compound & symmetry & case & functional & remark & result \\
\hline
dizinc stannate (Zn₂SnO₄) & P4₁22, No. 91 & H in an interstitial position, best-case growth conditions for incorporation, μ_H = -0.71 eV with the elemental standard state as zero & r²SCAN with HSE06 band edges & a lower state may be missing; not checked against measurements & formation energy with Fermi level at valence band top (charge +1) -1.74 eV; formation energy with Fermi level in mid gap -0.10 eV \\
tetragonal lead(II) titanate & - & Ni substitutional on Ti, at the chemical-potential limit giving the lowest formation energy, Δμ(Ni) = -1.31 eV, Δμ(Ti) = -8.05 eV (elemental references) & r²SCAN with HSE06 band edges & the defect may not keep this charge in a larger cell; not checked against measurements & formation energy with Fermi level at valence band top (charge +4) 2.15 eV; formation energy with Fermi level at valence band top (charge +3) 1.99 eV; formation energy with Fermi level at valence band top (charge +2) 1.95 eV \\
monoclinic zirconium(IV) oxide & - & Ta in an interstitial position, best-case growth conditions for incorporation, μ_Ta = 0 eV with the elemental standard state as zero & r²SCAN with HSE06 band edges & a lower state may be missing; not checked against measurements & formation energy with Fermi level at valence band top (charge 0) 5.24 eV; formation energy with Fermi level at valence band top (charge -1) 9.86 eV \\
Zn₄SeS₃ & P-43m, No. 215 & H substitutional on S, ordered alloy, under the most favorable growth conditions for the defect, Δμ_H = -0.71 eV and Δμ_S = -1.97 eV relative to the elemental phases & r²SCAN with HSE06 band edges & not checked against measurements & formation energy with Fermi level at valence band top (charge +1) 0.35 eV; formation energy with Fermi level at valence band top (charge -1) 4.64 eV; formation energy with Fermi level at valence band top (charge -2) 8.57 eV; formation energy with Fermi level in mid gap 1.87 eV \\
rhombohedral Bi2Se3 & R-3m & Ni on Bi's site, in the growth that favours it most, with chemical potentials relative to the elements of -0.5 eV for Ni and -0.67 eV for Bi & r²SCAN+rVV10 with HSE06 band edges & not checked against measurements & formation energy with Fermi level at valence band top (charge -1) 1.38 eV; formation energy with Fermi level at valence band top (charge -3) 3.75 eV; formation energy with Fermi level in mid gap 0.98 eV \\
trigonal yttrium oxide fluoride & - & Au in an interstitial position, chemical potentials referenced to the elemental phases & HSE06 & a lower state may be missing; the guest may have taken a host atom's site; not checked against measurements & formation energy with Fermi level at valence band top (charge -1) 10.95 eV \\
cubic Sc2O3 & Ia-3 & interstitial Si, in the growth that favours it most, with chemical potentials relative to the elements of 0 eV for Si & r²SCAN with HSE06 band edges & a lower state may be missing; not checked against measurements & formation energy with Fermi level at valence band top (charge +1) 1.25 eV \\
rhombohedral barium metatitanate & - & Ru substitutional on Ba, at the chemical-potential limit giving the lowest formation energy, Δμ(Ru) = 0 eV, Δμ(Ba) = -5.1 eV (elemental references) & r²SCAN with HSE06 band edges & not converged with the cell's size; not checked against measurements & formation energy with Fermi level at valence band top (charge -1) 6.14 eV \\
galena (lead monosulfide) & - & Br substitutional on S, at the chemical-potential limit giving the lowest formation energy, Δμ(Br) = -1.59 eV, Δμ(S) = -1.34 eV (elemental references) & r²SCAN+rVV10 with HSE06 band edges & not checked against measurements & formation energy with Fermi level at valence band top (charge +1) -0.35 eV; formation energy with Fermi level in mid gap 0.05 eV \\
Ga₃AlP₄ & P-43m, No. 215 & Ta in an interstitial position, alloy with ordered site occupancies, growth conditions best suited to forming the defect, μ_Ta − μ_Ta(elemental) = -1 eV & r²SCAN with HSE06 band edges & a lower state may be missing; not checked against measurements & formation energy with Fermi level at valence band top (charge +2) 2.85 eV; formation energy with Fermi level at valence band top (charge +1) 3.85 eV; formation energy with Fermi level at valence band top (charge 0) 5.30 eV; formation energy with Fermi level at valence band top (charge -1) 7.29 eV; formation energy with Fermi level in mid gap 4.99 eV \\
YAl₃N₄ & Cm, No. 8 & Nb substitutional on Y, ordered alloy, under the most favorable growth conditions for the defect, Δμ_Nb = -1.64 eV and Δμ_Y = -2.89 eV relative to the elemental phases & r²SCAN with HSE06 band edges & the host itself is unstable; the chemical potentials are unsure; not checked against measurements & formation energy with Fermi level at valence band top (charge +2) -5.20 eV; formation energy with Fermi level at valence band top (charge +1) -2.49 eV; formation energy with Fermi level at valence band top (charge 0) 0.69 eV; formation energy with Fermi level at valence band top (charge -1) 4.56 eV; formation energy with Fermi level at valence band top (charge -2) 8.81 eV; formation energy with Fermi level in mid gap -1.49 eV \\
MgAl2O4 spinel & Fd-3m & interstitial Si, in the growth that favours it most, with chemical potentials relative to the elements of 0 eV for Si & r²SCAN with HSE06 band edges & a lower state may be missing; the guest may have taken a host atom's site; an unsure finite-size correction; not checked against measurements & formation energy with Fermi level at valence band top (charge +4) -10.15 eV; formation energy with Fermi level in mid gap 4.22 eV \\
cubic Y2O3 & Ia-3 & Au on Y's site, on the 24d site with 6 O neighbours at a mean 2.28 Å, in the growth that favours it most, with chemical potentials relative to the elements of 0 eV for Au and -8.04 eV for Y & r²SCAN with HSE06 band edges & an unsure finite-size correction; not checked against measurements & formation energy with Fermi level at valence band top (charge -4) 18.18 eV \\
Aurivillius-phase SrBi2Ta2O9 & Cmc21 & As on O's site, on the 8b site with 1 Ta neighbours at a mean 1.89 Å, with the pure elements as reservoirs & HSE06 & not checked against measurements & formation energy with Fermi level at valence band top (charge +3) -2.68 eV \\
InAl3P4 & P-43m & interstitial Ru, an ordered alloy, with the pure elements as reservoirs & HSE06 & a lower state may be missing; a hybrid suits this metal reservoir poorly; not checked against measurements & formation energy with Fermi level at valence band top (charge -2) 6.29 eV \\
HfZrO4 & P-1 & Cd on Zr's site, an ordered alloy, in the growth that favours it most, with chemical potentials relative to the elements of -1.42 eV for Cd and -9.04 eV for Zr & r²SCAN with HSE06 band edges + a polaron self-interaction correction & not checked against measurements & formation energy with Fermi level at valence band top (charge -1) 4.67 eV \\
stibnite (diantimony trisulfide) & - & W substitutional on Sb, at the 4c position, 5 × S at ⟨d⟩ = 2.70 Å, under the growth limit most favourable to the dopant (Δμ_W = -1.68 eV, Δμ_Sb = 0 eV, zero = pure element) & r²SCAN+rVV10 with HSE06 band edges & the defect may not keep this charge in a larger cell; not checked against measurements & formation energy with Fermi level at valence band top (charge -3) 7.37 eV \\
cristobalite-like germanium(IV) selenide & I-42d, No. 122 & K in an interstitial position, best-case growth conditions for incorporation, μ_K = -2.54 eV with the elemental standard state as zero & r²SCAN+rVV10 with HSE06 band edges & a lower state may be missing; not checked against measurements & formation energy with Fermi level at valence band top (charge +1) 0.43 eV; formation energy with Fermi level in mid gap 1.61 eV \\
BN & F-43m & interstitial Ag, in the growth that favours it most, with chemical potentials relative to the elements of 0 eV for Ag & r²SCAN with HSE06 band edges & a lower state may be missing; not converged with the cell's size; not checked against measurements & formation energy with Fermi level at valence band top (charge 0) 19.98 eV; formation energy with Fermi level at valence band top (charge -2) 28.95 eV \\
MgZnO₂ & Pmc2₁, No. 26 & Rh substitutional on Zn, ordered alloy, under the most favorable growth conditions for the defect, Δμ_Rh = 0 eV and Δμ_Zn = -1.69 eV relative to the elemental phases & r²SCAN with HSE06 band edges & the host itself is unstable; the chemical potentials are unsure; an unsure finite-size correction; not checked against measurements & formation energy with Fermi level at valence band top (charge +3) -1.22 eV; formation energy with Fermi level at valence band top (charge +2) -1.07 eV \\
InAl₃As₄ & P-43m, No. 215 & Be substitutional on Al, ordered alloy, under the most favorable growth conditions for the defect, Δμ_Be = -0.1 eV and Δμ_Al = -0.94 eV relative to the elemental phases & r²SCAN with HSE06 band edges & not checked against measurements & formation energy with Fermi level at valence band top (charge -1) 1.07 eV; formation energy with Fermi level in mid gap -0.01 eV \\
bromellite (beryllium monoxide) & - & Se substitutional on O, at the chemical-potential limit giving the lowest formation energy, Δμ(Se) = 0 eV, Δμ(O) = -4.08 eV (elemental references) & r²SCAN with HSE06 band edges & not converged with the cell's size; not checked against measurements & formation energy with Fermi level at valence band top (charge +2) 0.69 eV; formation energy with Fermi level at valence band top (charge +1) 2.46 eV; formation energy with Fermi level at valence band top (charge 0) 4.88 eV; formation energy with Fermi level at valence band top (charge -1) 14.03 eV; formation energy with Fermi level at valence band top (charge -2) 22.80 eV; formation energy with Fermi level in mid gap 4.88 eV \\
HfSiO4 & I41/amd & interstitial Ti, in the growth that favours it most, with chemical potentials relative to the elements of -1.25 eV for Ti & r²SCAN with HSE06 band edges & a lower state may be missing; not checked against measurements & formation energy with Fermi level at valence band top (charge -4) 32.19 eV; formation energy with Fermi level in mid gap 3.44 eV \\
YAG (yttrium aluminium garnet) & Ia-3d, No. 230 & P substitutional on Y, chemical potentials referenced to the elemental phases & HSE06 & a hybrid suits this metal reservoir poorly; not checked against measurements & formation energy with Fermi level at valence band top (charge -2) 18.37 eV \\